First-principles data

amorphous InGaZnO<sub>4</sub> quenched at 270 K/ps, O atom (bonded to 1 In, 2 Ga and 1 Zn; to 2 In and 1 Ga without the defect; 2.57 Å from the defect) at an O vacancy holding one H (charge -1; as H on metal; the missing O was bonded to 2 In and 1 Ga; nearest metals Zn at 1.5 Å, In at 1.9 Å, Zn at 2.1 Å, Zn at 2.6 Å and Ga at 3.0 Å) | HSE06 on r2SCAN geometries (remark: such values missed their lab check; a learned potential made the glass; metals trap two of the electrons, and in HSE06 such forms are almost never as stable as charge +1; includes a lasting rearrangement of the glass) | ¹⁷O quadrupole coupling C_Q (eQV_zz/h): -1.87 MHz